Calculated properties

Crystal; Case; Method; Remark; Result
the reaction Ru(PhEt)(chd)* → Ru(PhEt)* + chd* on Ru(10-15) precovered with 5.9 CO per nm²; 1.69 nm² cell, PhEt: ethylbenzene, chd: 1,3-cyclohexadiene; harmonic transition-state theory on rev-vdW-DF2; "this method missed its lab check on clean surfaces' barriers; a bond is so stretched that an adsorbate may be little more than its pieces; an adsorbate's ring lies on the surface, and has nearly left its metal; the barrier may be far too high, as the path may not begin at the reactant's lowest pose; the barrier may be far too high, as the top wasn't joined to the reactant; no saddle, as the path falls straight to the products; may be too fast, as any rise to the separated fragments isn't counted"; "lg(k_fwd/s⁻¹) at 200 °C 6.6; lg(k_fwd/s⁻¹) at 300 °C 7.7; lg(k_fwd/s⁻¹) at 400 °C 8.6"
elementary step N2H4* + Cl* ⟶ NH2NH* + HCl* on Cl-precovered Mo(321) at 7.2 Cl per nm²; lateral cell area: 1.11 nm²; harmonic transition-state theory on RPBE//rev-vdW-DF2; the barrier may be too high, as the path starts above the reactants' lowest state; "log10 of the forward rate constant in site⁻¹ s⁻¹ at 200 °C and unit coverages -2.2; log10 of the forward rate constant in site⁻¹ s⁻¹ at 300 °C and unit coverages 0.6; log10 of the forward rate constant in site⁻¹ s⁻¹ at 400 °C and unit coverages 2.6; log₁₀(k_−1/s⁻¹), reverse step, per site with θ = 1 for each reacting adsorbate, T = 300 °C 9.1"
elementary step *H2O2 → *OOH + *H on Rh(111) in the presence of 1.9 adsorbed MeCp per nm²; lateral cell area: 1.57 nm²; harmonic transition-state theory on rev-vdW-DF2; this method missed its lab check on clean surfaces' barriers; "lg(k_fwd/s⁻¹) at 200 °C 9.3; lg(k_fwd/s⁻¹) at 300 °C 9.9; lg(k_fwd/s⁻¹) at 400 °C 10.4"
reaction AlH3(N(CH3)3)* → AlH3* + N(CH3)3* on Al-terminated RuAl(100) precovered with 2.5 (EtCp) per nm²; lateral cell area: 1.61 nm²; harmonic transition-state theory on r2SCAN+rVV10//rev-vdW-DF2; "the same calculation in rev-vdW-DF2 missed its lab check on clean surfaces' barriers; the layer rearranges into a higher form than its reference, and a lower one may exist; the barrier may be too high, as the path starts above the reactants' lowest state; the search may have missed a lower arrangement of the layer; only an estimate, as no saddle converged; may be too fast, as any rise to the separated fragments isn't counted"; "lg(k_fwd/s⁻¹) at 200 °C 7.0; lg(k_fwd/s⁻¹) at 300 °C 8.2; lg(k_fwd/s⁻¹) at 400 °C 9.0"
reaction H2* → 2 H* on Al-terminated θ-CuAl2(001) precovered with 4.8 N(CH3)2 per nm²; lateral cell area: 1.46 nm²; harmonic transition-state theory on r2SCAN+rVV10//rev-vdW-DF2; "the same calculation in rev-vdW-DF2 missed its lab check on clean surfaces' barriers; the surface itself rearranges; the search may have missed a lower arrangement of the layer"; "lg(k_fwd/s⁻¹) at 200 °C 2.0; lg(k_fwd/s⁻¹) at 300 °C 3.3; lg(k_fwd/s⁻¹) at 400 °C 4.3; log₁₀(k_−1/s⁻¹), reverse step, per site with θ = 1 for each reacting adsorbate, T = 300 °C 5.8; common logarithm of the reaction probability per surface collision from the gas phase at 300 °C, layer blocking not included -8.7"
reaction NH3* + O* → NH2* + OH* on Ir(111) precovered with 6.8 CN per nm²; lateral cell area: 1.03 nm²; harmonic transition-state theory on RPBE//rev-vdW-DF2; "the layer rearranges into a higher form than its reference, and a lower one may exist; the search may have missed a lower arrangement of the layer"; "log10 of the forward rate constant in site⁻¹ s⁻¹ at 200 °C and unit coverages -2.6; log10 of the forward rate constant in site⁻¹ s⁻¹ at 300 °C and unit coverages 0.3; log10 of the forward rate constant in site⁻¹ s⁻¹ at 400 °C and unit coverages 2.3; log₁₀(k_−1/s⁻¹), reverse step, per site with θ = 1 for each reacting adsorbate, T = 300 °C 9.9"
reaction Ni(CH2CHCH2)(Cp)* → Ni(CH2CHCH2)* + (Cp)* on Al/Ni-terminated NiAl(110) precovered with 2.1 CH3CH(CH2)CH3 per nm²; lateral cell area: 0.94 nm²; harmonic transition-state theory on rev-vdW-DF2; "this method missed its lab check on clean surfaces' barriers; DFT didn't follow the whole path; may be too fast, as any rise to the separated fragments isn't counted"; "lg(k_fwd/s⁻¹) at 200 °C 3.9; lg(k_fwd/s⁻¹) at 300 °C 5.4; lg(k_fwd/s⁻¹) at 400 °C 6.5; common logarithm of the reaction probability per surface collision from the gas phase at 300 °C, layer blocking not included -5.9"
reaction Ni(EtCp)2* → Ni(EtCp)* + (EtCp)* on Ni/Si-terminated NiSi(111) precovered with 3.9 CH3 per nm²; lateral cell area: 1.54 nm²; harmonic transition-state theory on optB88-vdW//rev-vdW-DF2; "the same calculation in rev-vdW-DF2 missed its lab check on clean surfaces' barriers; a lower path may have been missed; DFT didn't follow the whole path; may be too fast, as any rise to the separated fragments isn't counted"; "lg(k_fwd/s⁻¹) at 200 °C 0.4; lg(k_fwd/s⁻¹) at 300 °C 2.6; lg(k_fwd/s⁻¹) at 400 °C 4.1"